Calculated properties

Sn3Au2 (space group R-3c), platinum atom occupying a gold lattice site (Pt_Au), 1/12 substitution / r²SCAN / lattice parameter along the a axis 7.259 Å / cell parameter along the c axis 16.30 Å / average distance from the dopant site to its 7 nearest neighbors 2.733 Å / per-atom volume change ΔV/V0 -0.719 %
CrNi4 (space group I4/m), (001) surface, 3.4 Å film / MACE-MPA-0 (machine-learned potential) / surface energy per unit area 2.22 J/m²
Pd3IrSc4 (space group P4/mmm), neutral palladium antisite on the scandium site (Pd_Sc) (next to 8 Pd and 6 Sc), 32-atom cell, μi = μi(pure element) / N12 (remark: doubtful: it includes the strain energy of another functional's geometry) / E_form 0.46 eV
ZrCuNaS3 (space group Cmcm), silver atom occupying a copper lattice site (Ag_Cu), 1/6 substitution / MS1 (remark: doubtful: it includes the strain energy of another functional's geometry) / substitution energy 0.87 eV
Zr2ScP(001) surface (space group Cmcm), 12.5 Å slab / r2SCAN+SOC / work function 3.28 eV
IrBa2O6 (space group P6_3mc), rhodium atom occupying an iridium lattice site (Rh_Ir), 1/4 substitution / HSE / average DOS within approximately ±0.4 eV of the Fermi level 0.207 states/eV per atom / spin polarisation of the electronic states near the Fermi level -95.86 % / total magnetic moment per cell 2 Bohr magnetons / maximum local spin moment 1.277 Bohr magnetons
LaMgNO(100) surface (space group Pca2_1), 8.5 Å slab / HSE / electron affinity (EA) 1.44 eV
Pd2Mg4Ca (space group P4_2/mnm), aluminum atom occupying a magnesium lattice site (Al_Mg), 1/16 substitution / GGA-PBEsol / substitution energy -0.43 eV